Q: What does r2SCAN ΔSCF give for an In atom (with a share of the trapped electrons; neighbours O at 2.13, 2.13, 2.15 and 2.34 Å; nearest metal In at 2.92 Å; 5.3 Å from the defect) at interstitial H (charge -1; as a hydroxyl; nearest metals Zn at 2.4 Å, Ga at 2.6 Å, In at 2.6 Å, In at 2.9 Å and Zn at 3.2 Å) in amorphous InGaZnO4 (remark: not checked against measurements; a learned potential made the glass; it may ionize in a larger cell; metals trap two of the electrons, and in HSE06 such forms are almost never as stable as charge +1; includes a lasting rearrangement of the glass; without the cell's charged background, about 0.2 eV higher per unit of positive charge)?
A: The In 3d core-level binding energy shift relative to the In average in the defect-free film is -0.22 eV.

Q: What does HSE06 ΔSCF on r2SCAN geometries give for a complex of a N substitutional on O and H at an interstitial site in bixbyite indium(III) oxide (charge 0, atom: In with 5 O at 2.14 to 2.28 Å and 1 N at 2.20 Å, 2.2 Å from the defect) (remark: such values missed their lab check, which had only other elements)?
A: The In 3d XPS chemical shift vs. the equivalent site in the defect-free crystal is -0.20 eV and the In 3d core-level binding energy shift relative to the average over In sites in the perfect crystal is -0.19 eV.